DFT results

[r²SCAN] tungstenite (WS2) (space group #194), N on the S site neighboring a vacant S site, 2H polytype, at the measured lattice, charge -1, atom: S with 3 W at 2.37 to 2.39 Å, 3.2 Å from the defect: Bader charge of S (ground state) = -0.73 e, change in the Bader charge of S (from the perfect crystal) = -0.04 e
[r²SCAN] α-quartz SiO2, P on the Si site neighboring S on the O site, charge +1, atom: S with 1 P at 2.00 Å and 1 Si at 2.13 Å, part of the defect: Bader charge of S (ground state) = -0.98 e
[r²SCAN on r²SCAN+rVV10 geometries] OH/H-terminated Si(100)-(2×1) (one of each per dimer, all OH on the same side of the dimer row), S atom (in F4S, which has no bond to the surface; bonded to 4 F) of reacted SF6 (split into F4S (with no bond to the surface) and 2 × F (on Si)), coverage 0.85 per nm² (remark: other products may be lower; less sure, as electrons probably drifted into a level that the hole pulls down; a charge-transfer final state, so the main line may lie higher): Bader charge of S (with the core hole, counting its charge) = 2.03 e, adsorbate's gain of Bader electrons with the core hole (which overstates the charge transfer) = 0.63